First-principles data

## magnesium monosulfide (F-43m, #216)
r2SCAN+rVV10 results
net magnetic moment μ: 0.0 μ_B/atom

## Mg(OH)Br (P3m1)
r2SCAN meta-GGA results
net magnetic moment μ: 0.0 μ_B/atom